DFT results

Zr2Ni4AlSi3 (P-4m2) | r2SCAN | reflectance (λ = 450 nm): 44 % | reflectance (λ = 550 nm): 43 % | reflectance (λ = 633 nm): 47 % | reflectance (λ = 650 nm): 47 %
La₁₀Ge₄N₃ (No. 139) | r2SCAN | reflectance (λ = 450 nm): 43 % | reflectance (λ = 550 nm): 47 % | reflectance (λ = 633 nm): 44 % | reflectance (λ = 650 nm): 44 %
ScPtIn (No. 62) | r2SCAN | reflectance (λ = 450 nm): 48 % | reflectance (λ = 550 nm): 51 % | reflectance (λ = 633 nm): 52 % | reflectance (λ = 650 nm): 52 %
CrNi₂Cu (No. 123) | r2SCAN | reflectance (λ = 450 nm): 64 % | reflectance (λ = 550 nm): 64 % | reflectance (λ = 633 nm): 69 % | reflectance (λ = 650 nm): 69 %
Ca₄CuIn (No. 15) | r2SCAN | reflectance (λ = 450 nm): 58 % | reflectance (λ = 550 nm): 67 % | reflectance (λ = 633 nm): 68 % | reflectance (λ = 650 nm): 68 %
MgTaNi₄ (No. 216) | r2SCAN | reflectance (λ = 450 nm): 63 % | reflectance (λ = 550 nm): 52 % | reflectance (λ = 633 nm): 58 % | reflectance (λ = 650 nm): 58 %
TiNb₆Au (No. 38) | r2SCAN | reflectance (λ = 450 nm): 55 % | reflectance (λ = 550 nm): 63 % | reflectance (λ = 633 nm): 66 % | reflectance (λ = 650 nm): 67 %
Ca2Rh4GeSb3 (P-4m2) | r2SCAN | reflectance (λ = 450 nm): 40 % | reflectance (λ = 550 nm): 47 % | reflectance (λ = 633 nm): 58 % | reflectance (λ = 650 nm): 59 %
manganese diboride (No. 59) | r2SCAN | reflectance (λ = 450 nm): 45 % | reflectance (λ = 550 nm): 45 % | reflectance (λ = 633 nm): 47 % | reflectance (λ = 650 nm): 47 %
TiV₂ (No. 194) | r2SCAN | reflectance (λ = 450 nm): 56 % | reflectance (λ = 550 nm): 62 % | reflectance (λ = 633 nm): 63 % | reflectance (λ = 650 nm): 64 %
Mg₆Sb₂N (No. 225) | r2SCAN | reflectance (λ = 450 nm): 50 % | reflectance (λ = 550 nm): 45 % | reflectance (λ = 633 nm): 50 % | reflectance (λ = 650 nm): 50 %
SrMgSn (No. 186) | r2SCAN | reflectance (λ = 450 nm): 52 % | reflectance (λ = 550 nm): 61 % | reflectance (λ = 633 nm): 61 % | reflectance (λ = 650 nm): 60 %
La₃Pt₄Ge₂ (No. 12) | r2SCAN | reflectance (λ = 450 nm): 41 % | reflectance (λ = 550 nm): 43 % | reflectance (λ = 633 nm): 56 % | reflectance (λ = 650 nm): 56 %
Ta₅Ge₃B (No. 193) | r2SCAN | reflectance (λ = 450 nm): 49 % | reflectance (λ = 550 nm): 53 % | reflectance (λ = 633 nm): 55 % | reflectance (λ = 650 nm): 56 %
PaRuPt2 (P4/mmm) | r2SCAN | reflectance (λ = 450 nm): 51 % | reflectance (λ = 550 nm): 48 % | reflectance (λ = 633 nm): 46 % | reflectance (λ = 650 nm): 47 %
Y3RuGa (Fmmm) | r2SCAN | reflectance (λ = 450 nm): 50 % | reflectance (λ = 550 nm): 52 % | reflectance (λ = 633 nm): 53 % | reflectance (λ = 650 nm): 53 %
La₂MgIr₄Sn₃ (No. 115) | r2SCAN | reflectance (λ = 450 nm): 53 % | reflectance (λ = 550 nm): 52 % | reflectance (λ = 633 nm): 49 % | reflectance (λ = 650 nm): 47 %
YPd3Al2 (P6/mmm) | r2SCAN | reflectance (λ = 450 nm): 41 % | reflectance (λ = 550 nm): 59 % | reflectance (λ = 633 nm): 62 % | reflectance (λ = 650 nm): 62 %
CsRbPo₄ (No. 123) | r2SCAN+rVV10 | reflectance (λ = 450 nm): 69 % | reflectance (λ = 550 nm): 69 % | reflectance (λ = 633 nm): 69 % | reflectance (λ = 650 nm): 69 %
Hf3In3Al2 (P-62m) | r2SCAN | reflectance (λ = 450 nm): 53 % | reflectance (λ = 550 nm): 51 % | reflectance (λ = 633 nm): 52 % | reflectance (λ = 650 nm): 52 %
TiPt₆Zn₅ (No. 12) | r2SCAN | reflectance (λ = 450 nm): 56 % | reflectance (λ = 550 nm): 57 % | reflectance (λ = 633 nm): 54 % | reflectance (λ = 650 nm): 54 %
MnNiRhSn (F-43m) | r2SCAN | reflectance (λ = 450 nm): 38 % | reflectance (λ = 550 nm): 44 % | reflectance (λ = 633 nm): 44 % | reflectance (λ = 650 nm): 44 %
Ba2RhZn3 (Fmmm) | r2SCAN | reflectance (λ = 450 nm): 53 % | reflectance (λ = 550 nm): 56 % | reflectance (λ = 633 nm): 57 % | reflectance (λ = 650 nm): 57 %
Lu2Au2Sn (P42/mnm) | r2SCAN | reflectance (λ = 450 nm): 59 % | reflectance (λ = 550 nm): 64 % | reflectance (λ = 633 nm): 61 % | reflectance (λ = 650 nm): 61 %
La2Rh3AgSb4 (P-4m2) | r2SCAN | reflectance (λ = 450 nm): 41 % | reflectance (λ = 550 nm): 44 % | reflectance (λ = 633 nm): 41 % | reflectance (λ = 650 nm): 41 %
GaZr₅S₈ (No. 12) | r2SCAN | reflectance (λ = 450 nm): 26 % | reflectance (λ = 550 nm): 20 % | reflectance (λ = 633 nm): 22 % | reflectance (λ = 650 nm): 23 %
Sc₃MgNi₄ (No. 166) | r2SCAN | reflectance (λ = 450 nm): 37 % | reflectance (λ = 550 nm): 38 % | reflectance (λ = 633 nm): 48 % | reflectance (λ = 650 nm): 50 %
La₃Au₄Sn₂ (No. 12) | r2SCAN | reflectance (λ = 450 nm): 44 % | reflectance (λ = 550 nm): 50 % | reflectance (λ = 633 nm): 55 % | reflectance (λ = 650 nm): 55 %
Ni3Te4Se2 (C2/m) | r2SCAN | reflectance (λ = 450 nm): 55 % | reflectance (λ = 550 nm): 62 % | reflectance (λ = 633 nm): 65 % | reflectance (λ = 650 nm): 65 %
Ca₃Rh₂Ge₇ (No. 65) | r2SCAN | reflectance (λ = 450 nm): 49 % | reflectance (λ = 550 nm): 50 % | reflectance (λ = 633 nm): 58 % | reflectance (λ = 650 nm): 59 %
LaZn₁₃ (No. 226) | r2SCAN | reflectance (λ = 450 nm): 68 % | reflectance (λ = 550 nm): 67 % | reflectance (λ = 633 nm): 65 % | reflectance (λ = 650 nm): 64 %
Ca₂Mg₃Cu₄ (No. 12) | r2SCAN | reflectance (λ = 450 nm): 63 % | reflectance (λ = 550 nm): 77 % | reflectance (λ = 633 nm): 79 % | reflectance (λ = 650 nm): 79 %